Calculated properties

compound	symmetry	system	theory	remark	result	observed
La8 Te1	P-62m	+3% [11-20]/[1-100] shear strain	DFT (PBEsol)	-	calculated energy gap 0.0 eV	-
Mn1 Sn1	P2_13	with the lattice vectors of MnGe	DFT-LDA	-	electronic DOS in a window of about ±0.2 eV centered on the Fermi energy 0.609 states/eV per atom; degree of spin polarisation around E_F 0.36 %; largest atomic spin magnetic moment 2.055 Bohr magnetons	-
C1 Ta1	P6_3mc	-	DFT (PBE)	-	volumetric mass density 11.36 g/cm³; average nearest-neighbor distance 2.086 Å; lattice constant a 3.430 Å; c lattice constant 22.16 Å; mean Ta-site bond distance (CN = 4) 2.093 Å	C1 Ta1 (Fm-3m): density = 14.3 g/cm³ (298 K)
Br1 Cl1 N2 Ti2	Pmm2	biaxial ε_∥ = +0.75%, (001) plane	DFT-LDA	-	energy relative to the unstrained structure 1.623 meV per atom; average in-plane stress (tensile positive) 1.975 GPa	-
Ge6SSe2Te3	C2/m	at 1.5 GPa	DFT (PBE)	-	mean atomic volume 24 Å³/atom	-
B2 Mn1 Ta1	Amm2	biaxial ε_∥ = +0.75%, (010) plane	DFT (PBEsol)	-	net magnetization 0.4 μB per atom	-
Sn4S2SeTe	C2/m	+1% biaxial strain in the (100) plane, other dimensions held	optB88-vdW	-	calculated energy gap 0.0 eV	-
Cl4 Cu1 K2	P4/mmm	-	r2SCAN+rVV10	not the ground state	E_form -1.7 eV atom⁻¹	Cl4 Cu1 K2 (phase not stated): formation enthalpy = -1104 kJ/mol (single crystal, 298.15 K)